Computed values

At the HSE06 ΔSCF on r²SCAN geometries level, the F<sub>C</sub>–Sc<sub>Si</sub> pair in 4H-CSi (P6<sub>3</sub>mc) (4H polytype, charge 0, on the C site with 4 Si at 1.89 Å and the Si site with 4 C at 1.89 to 1.90 Å, atom: Sc with 1 F at 2.01 Å and 3 C at 2.11 to 2.12 Å, part of the defect) (remark: such values missed their lab check, which had only other elements) shows a ΔE<sub>B</sub>(Sc 2p) relative to Sc_Si (q = -1) of 1.05 eV.
At the PBEsol ΔSCF on r²SCAN geometries level, Li on Mg's site next to Sc on Mg's site in MgO (Fm-3m) (charge 0, atom: Sc with 6 O at 2.06 to 2.15 Å, part of the defect) (remark: such values missed their lab check, which had only other elements) shows a ΔE<sub>B</sub>(Sc 2p) relative to Sc_Mg (q = +1) of -0.47 eV.